DFT results

* (-111)-oriented monoclinic HfO2 after surface hydroxylation (2.3 × 10¹⁴ terminal and 2.3 × 10¹⁴ bridging OH groups/cm²), surface Hf atom (bonded to 6 O, and to Cl of the adsorbate; 1.8 Å below the adsorbate-free surface's top heavy atom; one of 3 alike) beside reacted ZrCl4 (split into Cl3Zr (on Hf and O) and Cl (on Hf)), surface coverage 0.76 nm⁻²: r2SCAN ΔSCF on r2SCAN+rVV10 geometries (remark: its lab check passed, but had no case like this; other products may be lower; less sure for a transition metal in a compound) Hf 4f7/2 chemical shift referenced to the substrate's own Hf 4f7/2 line 0.09 eV, Hf 4f7/2 core-level shift excluding final-state screening, relative to the same line of the substrate 0.08 eV, final-state component of the Hf 4f7/2 CLS (referenced to the substrate line) 0.01 eV